With transition-state theory on PBEsol, we obtain for a Mn adatom on Pd(111) (remark: the same calculation in r2SCAN+rVV10 missed its lab check on barriers) a single-path hopping rate in the most favourable direction at 25 °C of 4.4e+10 s⁻¹ and a single-path hopping rate in the most favourable direction at 100 °C of 9.9e+10 s⁻¹.
With transition-state theory on RPBE with PBEsol's prefactor, we obtain for isolated Mn_ad on Pt(111) (biaxial tension, ε = 3%) (remark: not checked against measurements; only a scale, as the barrier is under 3 kT) a single-path hopping rate in the most favourable direction at 400 °C of 2.6e+11 s⁻¹.
With transition-state theory on r²SCAN+rVV10, we obtain for isolated Al_ad on Ta(110) (biaxial tension, ε = 1.5%) (remark: not checked against measurements) a single-path hopping rate in the most favourable direction at 25 °C of 61000 s⁻¹, a single-path hopping rate in the most favourable direction at 100 °C of 2.4e+06 s⁻¹, a single-path hopping rate in the most favourable direction at 250 °C of 1.6e+08 s⁻¹ and a single-path hopping rate in the most favourable direction at 400 °C of 1.6e+09 s⁻¹.
With transition-state theory on RPBE with r²SCAN+rVV10's prefactor, we obtain for a single Zn adatom on Ru(0001) (remark: the same calculation in r2SCAN+rVV10 missed its lab check on barriers; only a scale, as the barrier is under 3 kT) a single-path hopping rate in the most favourable direction at 25 °C of 1e+11 s⁻¹, a single-path hopping rate in the most favourable direction at 100 °C of 1.9e+11 s⁻¹, a single-path hopping rate in the most favourable direction at 250 °C of 3.6e+11 s⁻¹ and a single-path hopping rate in the most favourable direction at 400 °C of 5.2e+11 s⁻¹.
With transition-state theory on r²SCAN+rVV10, we obtain for a Zr adatom on Au(100) (remark: this method missed its lab check on barriers; the adatom is metastable, as it's lower once it enters or rearranges the surface) a single-path hopping rate in the most favourable direction at 25 °C of 6.3e-12 s⁻¹, a single-path hopping rate in the most favourable direction at 100 °C of 3.8e-07 s⁻¹, a single-path hopping rate in the most favourable direction at 250 °C of 0.11 s⁻¹ and a single-path hopping rate in the most favourable direction at 400 °C of 120 s⁻¹.
Calculations on a single Al adatom on bare RuO2(110) with transition-state theory on rev-vdW-DF2 (remark: the same calculation in r2SCAN+rVV10 missed its lab check on barriers) yield a single-path hopping rate in the most favourable direction at 25 °C of 210000 s⁻¹, a single-path hopping rate in the most favourable direction at 100 °C of 1.1e+07 s⁻¹, a single-path hopping rate in the most favourable direction at 250 °C of 1e+09 s⁻¹ and a single-path hopping rate in the most favourable direction at 400 °C of 1.3e+10 s⁻¹.
With transition-state theory on r²SCAN+rVV10, we obtain for isolated Cu_ad on Ag(111) (biaxial tension, ε = 1.5%) (remark: not checked against measurements) a single-path hopping rate in the most favourable direction at 25 °C of 7.9e+10 s⁻¹.
Calculations on a single Au atom adsorbed on clean InAs(110) with transition-state theory on HSE06//r²SCAN+rVV10 with r²SCAN+rVV10's prefactor (remark: the same calculation in r2SCAN+rVV10 missed its lab check on barriers; the adatom is metastable, as it's lower once it enters or rearranges the surface; the program warned about an electronic state) yield a single-path hopping rate in the most favourable direction at 25 °C of 5.5e+09 s⁻¹, a single-path hopping rate in the most favourable direction at 100 °C of 1.6e+10 s⁻¹ and a single-path hopping rate in the most favourable direction at 250 °C of 5.5e+10 s⁻¹.